Simulation summary

According to r²SCAN on HSE06 geometries, Pt on Si's site next to interstitial Na in diamond cubic Si (Fd-3m) (charge 0, spin 1/2, about C1 symmetry, nucleus: Pt with 4 Si at 2.32 to 2.38 Å and 1 Na at 2.67 Å, part of the defect and with the most spin) (remark: transition-metal guests' couplings missed their lab check; the ground state is unsure; much of the isotropic part may be the PAW potential's error; the orbital term is left out, and may be large; in a test radical the isotropic part was over 25% off the all-electron value) has an A_iso(¹⁹⁵Pt) of -327 MHz.